* ordered TiSi0.5Ge0.5O4 (Immm, No. 71), +1.5% biaxial strain in (001), no Poisson relaxation: r2SCAN meta-GGA (remark: doubtful) total energy per atom referenced to zero strain 9.694 meV/atom
* O3Pb2SSr2 (Fmm2, No. 42): rev-vdW-DF2 cell parameter a 7.689 Å, cell length b 10.51 Å, unit-cell edge length c 8.387 Å, ρ 6.566 g/cm3, avg. NN distance rNN 2.462 Å, minimum distance from S to its nearest neighbors 2.829 Å
* ordered W0.5Mo0.5N (P-3m1, No. 164), +0.8% (10-10) biaxial strain: WC volume per atom 10 A^3/atom
* BeZn3S4 (R3m): DFT (PBEsol) volume per atom 18 A^3/atom
* gallium(II) telluride (GaTe) (R3m, No. 160): MS2 (remark: doubtful: the gap is so narrow that the bands may be inverted) electron band mass 0.23 mₑ
* NiSiV6 (Pm-3, No. 200): MACE-MPA-0 (machine-learned potential) (remark: without LO-TO splitting) highest-frequency Γ mode without LO–TO splitting 281 cm-1
* InScN2 (P3m1): r2SCAN meta-GGA electron band mass 0.22 mₑ
* TiHfCN (R3m), +3% uniaxial strain along [0001], other dimensions held: DFT (PBEsol) average DOS within approximately ±0.2 eV of the Fermi level 0.310 states/eV per atom, avg. Fermi velocity vF 6.540 10⁵ m/s, total energy per atom referenced to zero strain 14.69 meV/atom, uniaxial stress σ (positive in tension) 14.22 GPa
* anatase-type zirconium dioxide, -3% (110) biaxial strain: DFT (PBE) electron band mass 0.59 mₑ
* wurtzite zinc(II) selenide: rSCAN calculated energy band gap 2.0 eV [experiment: band gap 2.8 eV (wurtzite, 300 K, direct)]
* GeO6Si2 (C222, No. 21), +0.8% (001) biaxial strain: DFT (PBEsol) (remark: doubtful) hole eff. mass (directional harmonic avg.) 2.748 mₑ
* Sc3GaN4 (P4/mmm): PET-MAD-S 1.6 (machine-learned potential) formation energy -1.7 eV per atom
* stannic oxide (SnO2), free-standing 2D crystal, uniaxial strain of +2% in the sheet plane, transverse to the shortest primitive vector: DFT (PBEsol) EA 5.6 eV
* Cs2F2GaH4Li (C2/m, No. 12), +1% [001] uniaxial strain: PET-MAD-S 1.6 (machine-learned potential) total energy per atom referenced to zero strain 0.242 meV/atom, uniaxial stress σ (positive in tension) 0.471 GPa
* FeMgO2 (Pmmm, No. 47), +1% (001) biaxial strain: DFT (PBE) (remark: doubtful: the result may have an error that comes from the set-up or the analysis) maximum spin magnetic moment on a single atom 3.265 Bohr magnetons
* ordered InTe0.5Se0.5, free-standing 2D crystal: DFT-LDA electron band mass 0.16 mₑ